Relaxed structures from a DFT study of the reaction ScCp3* → Sc(cyclo[CCHCHCHCH])Cp2* + H* on Al/Sc-terminated Al3Sc(111) precovered with 2.5 CH3CH(CH2)CH3 per nm²

They can include metastable forms and reference structures, such as a clean host or a free molecule. Learned potentials proposed many of the starting structures, and made any amorphous part.

A slab (Al84C20H45Sc28), relaxed in rev-vdW-DF2 with the first 56 atoms held:
177
Lattice="15.3199 0 0 -7.66 13.2674 0 0 0 27.5" pbc="T T F"
Sc 0 0 6
Al 7.66 0 6
Al 2.736 0.948 6
Al 10.396 0.948 6
Sc 5.471 1.895 6
Al 13.131 1.895 6
Al 0.547 2.843 6
Al 8.207 2.843 6
Al 3.283 3.791 6
Sc 10.943 3.791 6
Al -1.641 4.738 6
Al 6.019 4.738 6
Sc 1.094 5.686 6
Al 8.754 5.686 6
Al -3.83 6.634 6
Al 3.83 6.634 6
Al -1.094 7.581 6
Sc 6.566 7.581 6
Al 1.641 8.529 6
Al 9.301 8.529 6
Sc -3.283 9.477 6
Al 4.377 9.477 6
Al -0.547 10.424 6
Al 7.113 10.424 6
Al -5.471 11.372 6
Sc 2.189 11.372 6
Al -2.736 12.32 6
Al 4.924 12.32 6
Al 6.019 0.316 8.364
Al 13.678 0.316 8.364
Al 1.094 1.264 8.364
Sc 8.754 1.264 8.364
Al 3.83 2.211 8.364
Al 11.49 2.211 8.364
Sc -1.094 3.159 8.364
Al 6.566 3.159 8.364
Al 1.641 4.107 8.364
Al 9.301 4.107 8.364
Sc 4.377 5.054 8.364
Al 12.037 5.054 8.364
Al -0.547 6.002 8.364
Al 7.113 6.002 8.364
Al 2.189 6.95 8.364
Sc 9.848 6.95 8.364
Al -2.736 7.897 8.364
Al 4.924 7.897 8.364
Sc 0 8.845 8.364
Al 7.66 8.845 8.364
Al -4.924 9.793 8.364
Al 2.736 9.793 8.364
Al -2.189 10.74 8.364
Sc 5.471 10.74 8.364
Al 0.547 11.688 8.364
Al 8.207 11.688 8.364
Sc -4.377 12.636 8.364
Al 3.283 12.636 8.364
Sc 12.031 0.625 10.707
Al -0.558 1.581 10.737
Al 0.032 4.439 10.736
Al 10.386 5.344 10.734
Al 5.499 6.33 10.73
Al -4.361 8.198 10.707
Al 1.088 10.102 10.739
Sc 8.746 10.074 10.74
Al -3.826 11.051 10.729
Sc -1.098 11.99 10.71
Al 6.565 12.005 10.74
Al 4.402 0.612 10.767
Al 7.173 1.56 10.812
Sc 2.174 2.49 10.772
Al 9.873 2.507 10.753
Al 4.905 3.456 10.761
Al 12.66 3.464 10.802
Sc 7.639 4.38 10.76
Al 2.813 5.355 10.83
Sc -2.197 6.297 10.778
Al 8.279 7.239 10.811
Al 0.535 7.265 10.754
Sc 3.278 8.198 10.771
Al -1.574 9.145 10.773
Al 5.999 9.169 10.751
Al 3.891 11.048 10.785
Al -5.958 12.931 10.79
Al 1.641 12.96 10.753
Sc -3.253 9.498 13.025
Sc 2.212 11.402 13.05
Sc 0.08 0.056 13.077
Sc 5.559 1.937 13.13
Al 0.443 2.986 13.104
Sc 11.035 3.821 13.093
Al 5.913 4.877 13.09
Al 8.815 5.616 13.114
Sc 1.163 5.756 13.123
Al 11.381 6.755 13.079
Sc 6.633 7.661 13.107
Al 1.546 8.657 13.088
Al 7.02 10.553 13.061
Al -5.386 11.308 13.059
Al 0.047 13.207 13.145
Al 10.386 0.998 13.231
Al 13.177 1.833 13.152
Al 3.328 3.724 13.186
Al -2.745 12.366 13.233
Al -1.058 7.615 13.269
Al 4.415 9.525 13.26
Al -0.548 10.446 13.295
Al 4.939 12.35 13.288
Al 2.796 0.96 13.403
Al 8.284 2.87 13.397
Al -1.603 4.823 13.391
Al 3.877 6.721 13.384
Al 9.351 8.558 13.351
C 1.639 0.41 15.126
H 11.462 4.22 15.147
C 12.535 4.552 15.138
C 8.263 8.296 15.141
H -6.936 13.022 15.073
H 6.201 2.001 15.204
C 7.199 2.521 15.189
H 1.74 6.065 15.204
C 2.755 6.546 15.168
H 7.18 8.011 15.185
H -2.865 5.593 15.513
H 2.554 7.593 15.47
H 8.354 10.45 15.459
H -5.287 12.955 15.536
H 7.858 1.743 15.624
H 8.774 7.43 15.601
H -1.589 2.83 15.717
H 6.606 4.549 15.707
H 0.866 2.344 15.76
H 9.114 4.47 15.874
H 5.469 6.849 15.867
H 3.925 4.894 15.955
H -4.711 9.463 16.013
H 3.332 2.389 16.098
C 8.422 9.525 16.073
C 1.363 1.465 16.219
C -2.064 3.702 16.212
C 7.094 3.684 16.203
H -0.249 4.91 16.153
C 3.561 5.878 16.309
H 6.313 9.671 16.614
C 8.467 4.138 16.701
C 4.766 6.729 16.708
H 14.767 0.606 16.834
H 11.512 2.508 16.755
C 9.793 9.522 16.752
C 2.671 1.933 16.853
C -0.966 4.518 16.892
H 4.444 7.738 17.018
H 5.202 3.016 17.078
C 7.296 9.596 17.107
C 12.262 3.153 17.241
H 8.982 3.312 17.221
C 0.416 0.89 17.279
H 3.21 1.079 17.299
H 1.812 5 17.29
H -5.378 10.437 17.346
C 6.223 3.273 17.395
H 8.367 4.976 17.41
H -1.397 5.381 17.428
H 9.887 8.656 17.429
C 2.667 5.646 17.534
H 5.315 6.273 17.546
H 2.494 2.675 17.646
H -0.409 3.909 17.62
H 11.73 3.975 17.748
H 7.292 8.695 17.743
H -6.805 13.255 17.738
H 7.415 10.475 17.762
H 6.653 2.391 17.898
H 2.272 6.605 17.908
H 12.778 2.554 18.009
H 0.224 1.618 18.083
H 6.156 4.084 18.139
H 3.234 5.171 18.351
